Computed values

* RhAl (Pm-3m), dissolved Y, rich limits set by the pure elements or spontaneous vacancies, ignoring other compounds: RPBE on r²SCAN geometries (remark: the same calculation in r2SCAN missed its lab check; may not be converged with the cell's size; this route is in doubt) equilibrium activation energy for diffusion by the Rh vacancy mechanism, relative to its most stable site (Rh-rich limit) 8.50 eV, Al-rich equilibrium activation enthalpy of diffusion via V_Rh, with its most stable site as the zero of energy 3.74 eV
* RhSi (rhodium monosilicide) (#62), Co dissolved, chemical potentials bounded by the elemental phases or spontaneous vacancy formation, competing compounds not considered: r²SCAN (remark: this method missed its lab check; this route is in doubt) equilibrium activation energy for diffusion by the Rh vacancy mechanism, relative to its most stable site (Rh-rich limit) 5.54 eV, Si-rich equilibrium activation enthalpy of diffusion via V_Rh, with its most stable site as the zero of energy 3.85 eV